First-principles data

r2SCAN predicts that LiGaGe [P6₃mc] has a 4s-projected local density of states at the Fermi level per eV per gallium atom of 0.005, a 4p-projected local density of states at the Fermi level per eV per gallium atom of 0.006, a 4s-projected local density of states at the Fermi level per eV per germanium atom of 0.003 and a 4p-projected local density of states at the Fermi level per eV per germanium atom of 0.013.

r2SCAN predicts that Y3V2N6 [I4/mmm] has a 4d-projected local density of states at the Fermi level per eV per yttrium atom of 0.15, a 3d-projected local density of states at the Fermi level per eV per vanadium atom of 0.70 and a 2p-projected local density of states at the Fermi level per eV per nitrogen atom of 0.062.

r2SCAN+rVV10 predicts that La₅YBi₆ [C2/m] has a 5d-projected local density of states at the Fermi level per eV per lanthanum atom of 0.089, a 4f-projected local density of states at the Fermi level per eV per lanthanum atom of 0.023, a 4d-projected local density of states at the Fermi level per eV per yttrium atom of 0.074, a 6s-projected local density of states at the Fermi level per eV per bismuth atom of 0.00 and a 6p-projected local density of states at the Fermi level per eV per bismuth atom of 0.068.

r2SCAN gives NiCu₅ [C2/m] a 3d-projected local density of states at the Fermi level per eV per nickel atom of 0.81 and a 3d-projected local density of states at the Fermi level per eV per copper atom of 0.12.